Simulation summary

Fe13Ge3 [Pm-3m], Bi substituting for Fe (site 2 of 4), 1 in 26 / PBEsol+DMFT / largest screened d-shell local moment in the paramagnetic phase: 2.403 μB / highest instantaneous on-site magnetic moment of the d electrons: 2.646 μB
cubic V₆AlSn [Pm3̄, No. 200] / PBEsol+DMFT / largest screened d-shell local moment in the paramagnetic phase: 0.443 μB / highest instantaneous on-site magnetic moment of the d electrons: 1.949 μB / m*/m_band: 1.427
roquesite (CuInS₂), titanium dopant on a copper site, Ti doping level: 10% / PBEsol+DMFT / largest screened d-shell local moment in the paramagnetic phase: 1.842 μB / highest instantaneous on-site magnetic moment of the d electrons: 2.080 μB
orthorhombic FeIr₂Rh [Pmm2, No. 25], neutral rhodium vacancy defect, 32-atom supercell / PBEsol+DMFT (remark: not the ground state) / largest screened d-shell local moment in the paramagnetic phase: 1.917 μB / highest instantaneous on-site magnetic moment of the d electrons: 2.477 μB
rhombohedral Ti₂Mo₅ [R3̄m, No. 166] / PBEsol+DMFT / largest screened d-shell local moment in the paramagnetic phase: 0.088 μB / highest instantaneous on-site magnetic moment of the d electrons: 1.762 μB
monoclinic Pt₅Ni₄ [C2/m, No. 12], (001)-oriented surface, d_slab = 7.6 Å / PBEsol+DMFT / largest screened d-shell local moment in the paramagnetic phase: 0.586 μB / highest instantaneous on-site magnetic moment of the d electrons: 1.071 μB / m*/m_band: 1.822
gamma2-Mn5Al8 [R3m], Re substituting for Mn (next to 6 Al and 6 Mn), 1 in 10 / PBEsol+DMFT / largest screened d-shell local moment in the paramagnetic phase: 2.289 μB / highest instantaneous on-site magnetic moment of the d electrons: 2.853 μB
TaCo2Ni [I-4m2], (100) surface, 3.6 Å film / PBEsol+DMFT / largest screened d-shell local moment in the paramagnetic phase: 0.398 μB / highest instantaneous on-site magnetic moment of the d electrons: 1.519 μB / m*/m_band: 1.594